Calculated properties

Formula & Space group & System & Method & Remark & Result \\
\hline
Al1 Co1 Y2 & P4/mmm, tetragonal & - & DFT (PBEsol) & - & lowest zone-center optical phonon frequency (negative if imaginary) 108.0 1/cm \\
Mg1 Te4 Zn3 & P3m1, trigonal & (11-20) surface, 10.8 Å film & sX-LDA & - & ionization potential 6.02 eV \\
Ni1 Rh1 Ru4 & P3m1, trigonal & (11-20) surface, 8.0 Å film & DFT (PBEsol) & - & electronic density of states near the Fermi level (within about 0.2 eV) 1.521 states/eV per atom \\
Al2 As5 Sc4 Se1 & P1, triclinic & - & DFT (r2SCAN) & - & average volume per atom 20.1 Å3/atom \\
Ag1 Bi2 Cl1 S3 & P2_1/m, monoclinic & (010) surface, 9.9 Å film & LAK & - & theoretical lowest direct band-gap energy E_dir 1.609 eV \\
Sr4Sb2N & I4/mmm & (100) surface, 7.5 Å film & r²SCAN+SOC & - & electron work function 3.18 eV \\
Bf-titanium monoboride & - & (100) surface, 8.1 Å film & DFT (PBEsol) & - & specific surface energy 3.47 J m-2 \\
YIr2GaSi & P4/nmm & Lu substituting for Y, 1 in 8 & r²SCAN+SOC & - & electronic density of states near the Fermi level (within about 0.4 eV) 0.448 states/eV per atom \\
Mg1 O6 Ti3 & R-3, rhombohedral & - & r²SCAN-L & - & conduction-band effective mass 1.77 m_e \\
Ag1 Au2 Nb1 & - & (110) film, about 8 Å thick & WC & - & electron work function 4.57 eV \\
Mo1 Pt2 & Immm, orthorhombic & (100) surface, 8.2 Å film & rev-vdW-DF2 & - & electronic density of states near the Fermi level (within about 0.2 eV) 0.800 states/eV per atom \\
tin(II) iodide & C2/m, monoclinic & sulfur dopant on an iodine site (S_I) (site 2 of 3), 1 in 18 & r²SCAN+rVV10 & doubtful: the moment doesn't fit the electron count, so bands are partly filled on this k-mesh & total spin magnetic moment of the cell 0.717 Bohr magnetons; largest single-site spin moment (m_max) 0.078 Bohr magnetons \\
Ti3In & - & (001) film, about 10 Å thick ({10-10} on the underlying hexagonal axes), with Al for the outermost In & hybrid DFT (HSE06) & - & theoretical electronic band gap 0.00 eV \\
Ge1 Si1 & Pnnm, orthorhombic & (010) surface, 11.8 Å film, hydrogen-capped & DFT (PBEsol) & - & surface formation energy with respect to the bulk and H2 molecules 0.255 J m-2 \\
Au2 Yb1 & I4/mmm, tetragonal & (110) surface, 12.9 Å film & DFT (LDA) & doubtful & electronic density of states near the Fermi level (within about 0.2 eV) 0.276 states/eV per atom \\
Cs4TeHI & I4mm & (100) surface, 11.3 Å film & WC & - & ionization potential 2.22 eV \\
Al1 As1 Ga5 N5 & P3, trigonal & neutral nitrogen vacancy (V_N) (site 3 of 3), 36-atom cell & DFT (PBEsol) & - & total spin magnetic moment of the cell 0.926 Bohr magnetons; largest single-site spin moment (m_max) 0.105 Bohr magnetons \\
H6 K2 O6 Pb1 & R-3, rhombohedral & phosphorus dopant on an oxygen site (P_O), 1 in 24 & DFT (r2SCAN) & - & total spin magnetic moment of the cell 1 Bohr magnetons \\
corundum-type V2O3 & R-3c & In substituting for V, 1 in 16 & DFT (PBEsol) & doubtful & ΔE_sub 3.35 eV \\
CrMn3Ni2 & Amm2 & - & MEAM (force field) & - & isotropic shear modulus μ (Hill approximation) 51.42 GPa; Hill-averaged Young's modulus 139.1 GPa; Γ-point frequency of the computational cell's topmost phonon branch 247.5 1/cm; Poisson's ratio ν_H in the Hill approximation 0.353; longitudinal wave speed c_L in a polycrystal 5.401 km s⁻¹; polycrystalline transverse sound velocity 2.574 km s⁻¹ \\
Ba2CoGe2O7 & P-421m & neutral H interstitial, 24-atom cell, from the pure elements & DFT (PBEsol) & - & E_form 0.78 eV \\
Ag1 In1 Y4 & P4/mmm, tetragonal & copper dopant on a silver site (Cu_Ag), 1 in 4 & DFT (r2SCAN) & - & ΔE_sub 0.28 eV \\
C1 Rh1 Ti2 & R-3m, rhombohedral & (11-20) surface, 8.9 Å film & SevenNet-0 (machine-learned potential) & - & specific surface energy 2.35 J m-2 \\
I1 Pd1 Te1 & P4_2/mmc, tetragonal & (001) surface, 8.4 Å film & WC & doubtful: it includes the strain energy of another functional's geometry & specific surface energy 0.22 J m-2 \\
Ba1 Ca1 Ge1 & Pnma, orthorhombic & (100) surface, 17.0 Å film & WC & - & specific surface energy 1.01 J m-2 \\
Al5 Ir1 Ni3 Pt1 & P4mm, tetragonal & (110) surface, 4.1 Å film & HSEsol & - & theoretical electronic band gap 0.00 eV \\
Ga3 Mg1 & Pm-3m, cubic & (111) surface, 7.2 Å film & r²SCAN+SOC & - & electron work function 4.03 eV \\
Cu2 Ga2 Hf1 Ni2 Ti1 & P-4m2, tetragonal & neutral copper vacancy (V_Cu), 32-atom cell & DFT (r2SCAN) & - & electronic density of states near the Fermi level (within about 0.4 eV) 0.458 states/eV per atom \\
RbKZn2P2 & P-3m1 & - & SCAN+rVV10 & doubtful: it includes the strain energy of another functional's geometry & E_form -0.54 eV/atom \\
K1 P1 Se5 Ti1 & C2/m, monoclinic & (001) surface, 13.1 Å film & DFT (r2SCAN) & - & theoretical electronic band gap 1.20 eV \\
Mg3BN3 & P63/mmc & In substituting for B, 1 in 8 & hybrid DFT (HSE06) & - & theoretical largest energy gap near the Fermi level 2.371 eV; theoretical energy of the lowest unoccupied state relative to the highest occupied state 2.371 eV \\
Cu1 Ni1 Si2 Y1 & I-4m2, tetragonal & (100) surface, 5.9 Å film & DFT (LDA) & - & electron work function 4.45 eV \\